Computed values

With WC, we obtain for Al$_6$P$_5$As (Cm) a calculated energy band gap of 0.52 eV. With PW91, we obtain for BaSb2O6 (P-31m) (+1.2% biaxial strain in the (0001) plane) a calculated energy band gap of 2.27 eV. Calculations on W$_2$CSi (R$\bar{3}$m) (pressure: 3 GPa) with WC yield a calculated energy band gap of 0.00 eV. With mBJ, we obtain for forsterite (Mg2SiO4) (Pnma) (-0.75% uniaxial strain along [100]) a calculated energy band gap of 7.19 eV. As measured, unstrained Mg2SiO4 (forsterite, Pnma) has a band gap of 8.4 eV (single crystal). With LAK, we obtain for Bi$_4$AlGa$_3$ (R3m) a calculated energy band gap of 0.00 eV. With vdW-DF-C09, we obtain for Ga8TeSe7 (P3m1) a calculated energy band gap of 0.52 eV. With DFT (PBE), we obtain for a 2D sheet of Bi$_2$SbAsSe$_3$Te$_3$ (-2% equibiaxial in-plane strain) a calculated energy band gap of 0.85 eV. With HSE06 hybrid DFT, we obtain for MgGeAs$_2$ (R$\bar{3}$m) a calculated energy band gap of 0.00 eV. Calculations on GeSi9 (Imm2) with HSE06@PBE yield a calculated energy band gap of 1.07 eV. With r²SCAN+rVV10, we obtain for Mo$_2$W$_2$SSe$_7$ (Cm) ((100) biaxial strain, ε = +1.5%) a calculated energy band gap of 0.83 eV. Calculations on La2O3 (P6/mmm) (started as P321) with GW (G0W0 from PBE) yield a calculated energy band gap of 2.60 eV. As measured, La2O3 (P-3m1) has a band gap of 5.5 eV. Calculations on Fe1 Ru1 Te4 (No. 10) (uniaxial strain ∥ [010]: +2%) with PW91 yield a calculated energy band gap of 0.30 eV. Calculations on Sn$_2$Ge$_3$Te$_5$ (Cm) (+2.4% (001) biaxial strain, out-of-plane dimension fixed) with PBE+rVV10L yield a calculated energy band gap of 0.44 eV. Calculations on SnGeO$_2$ (P4/nmm) ((001) biaxial strain, ε = +0.75%) with HSE06@PBE yield a calculated energy band gap of 1.83 eV. Calculations on Sn$_2$Si (Imma) with vdW-DF yield a calculated energy band gap of 0.00 eV. Calculations on Pt$_3$Fe$_3$TaSc (P$\bar{4}$m2) ((001) biaxial strain, ε = +2%) with DFT (PBE) yield a calculated energy band gap of 0.00 eV. With r2SCAN meta-GGA, we obtain for WS$_2$ (P6$_3$/mmc) ([11$\bar{2}$0] axis strained by +3%, remaining dimensions unchanged) a calculated energy band gap of 0.99 eV. Measurements on unstrained WS2 (P63/mmc) find a band gap of 1.35 eV (indirect, bulk). With HSE06@PBE, we obtain for alpha-Ge$_3$N$_4$ (pressure: 8 GPa) a calculated energy band gap of 4.16 eV. With HSE06@PBE, we obtain for tetragonal barium tetrafluorostannate a calculated energy band gap of 4.42 eV. With r²SCAN+rVV10, we obtain for Ti$_2$VHfO$_8$ (Cmmm) (+1.6% [100] uniaxial strain) a calculated energy band gap of 0.00 eV. Calculations on InBN$_2$ (P$\bar{4}$m2) with GW (G0W0 from PBE) yield a calculated energy band gap of 1.43 eV. With DFT (PBE), we obtain for NiSi$_2$ (Fm$\bar{3}$m) (-1% [001] uniaxial strain) a calculated energy band gap of 0.00 eV. With DFT (PBEsol), we obtain for Zn$_4$SeS$_3$ (P$\bar{4}$3m) (pressure: 10 GPa) a calculated energy band gap of 2.14 eV. With DFT (PBEsol), we obtain for Cs$_2$O (R$\bar{3}$m) a calculated energy band gap of 0.54 eV. In experiments on it, the band gap is 2.0 eV (approximate).